First-principles data

InGa3N2Sb2 [Cm], (010) surface, 5.7 Å film / MACE-MPA-0 (machine-learned potential) / surface energy: 0.39 J/m²
SrAgIn [P-62m], (10-10) surface, 13.5 Å film / r2SCAN+SOC (remark: doubtful: it includes the strain energy of another functional's geometry) / surface energy: 0.72 J/m²
FeSb2 [Pnnm], (010) surface, 9.7 Å film / MACE-MPA-0 (machine-learned potential) / surface energy: 0.88 J/m²
Mg4IrCu2 [R-3m], (0001) surface, 7.0 Å film / DFT-r2SCAN / surface energy: 0.92 J/m²